Simulation summary

Hf-substituted ZnO in the zinc blende structure, 2.08% of cation sites, charge-balanced by empty cation sites (2.08% of cation sites), fully relaxed, single Zn46HfO48 SQS / r2SCAN meta-GGA (remark: not checked against measurements) / a-axis lattice constant: 4.563 Å